Simulation summary

| Crystal | Symmetry | Case | Method | Result |
|---|---|---|---|---|
| TiMo2N3 | P-3m1 | [0001], [11-20] shear strain component = +4.5% | PET-OMat-S (machine-learned potential) | energy relative to the unstrained cell 14.71 meV/atom; shear stress 10.43 GPa |
| Li8SnO6 | R-3 | -2% isotropic strain within the (10-10) plane | rigid-ion Morse (force field) | energy relative to the unstrained cell 4.158 meV/atom; mean in-plane stress, positive in tension -3.727 GPa |
| FeCoPtNi | Pmmm | -0.8% isotropic strain within the (001) plane | SevenNet-l3i5 (machine-learned potential) | energy relative to the unstrained cell 1.521 meV/atom; mean in-plane stress, positive in tension -2.526 GPa |
| MgCdSSe | R3m | +1.2% [0001] uniaxial strain | PET-OMat-S (machine-learned potential) | energy relative to the unstrained cell 0.818 meV/atom; uniaxial stress, positive in tension 0.804 GPa |
| Ta2VN3 | P-6 | -2.25% biaxial strain parallel to (0001), zero out-of-plane strain | PET-OMat-S (machine-learned potential) | energy relative to the unstrained cell 24.29 meV/atom; mean in-plane stress, positive in tension -16.92 GPa |
| ordered CdS0.5Se0.5 | Pmn2_1 | [100], [010] shear strain component = +3.6% | LDA | energy relative to the unstrained cell 1.650 meV/atom; shear stress 0.579 GPa |
| ordered Sn0.5Ge0.5Te | Pmn2_1 | +0.8% isotropic strain within the (010) plane | rVV10 | energy relative to the unstrained cell 0.874 meV/atom; mean in-plane stress, positive in tension 0.548 GPa |
| Al2TaNbO8 | Cm | -1.5% [010] uniaxial strain | SevenNet-l3i5 (machine-learned potential) | energy relative to the unstrained cell 2.118 meV/atom; uniaxial stress, positive in tension -3.715 GPa |
| ZrNCl | - | freestanding sheet, uniaxially strained in-plane by +0.75%, normal to a shortest lattice vector | LDA | energy relative to the unstrained cell 0.438 meV/atom; uniaxial stress, positive in tension 1.013 N/m |
| Sn3S5Se | Cm | +1.5% shear strain between [100] and [010] | PET-OMat-S+D3(BJ) (machine-learned potential) | energy relative to the unstrained cell 0.283 meV/atom; shear stress 0.245 GPa |
| MnTiO3 | R3c | -3% biaxial strain in the (0001) plane | rigid-ion Morse (force field) | energy relative to the unstrained cell 23.30 meV/atom; mean in-plane stress, positive in tension -11.90 GPa |
| CsInCl2 | Cmcm | [100], [001] shear strain component = +3% | PET-MAD-S 1.6 (machine-learned potential) | energy relative to the unstrained cell 0.285 meV/atom; shear stress 0.075 GPa |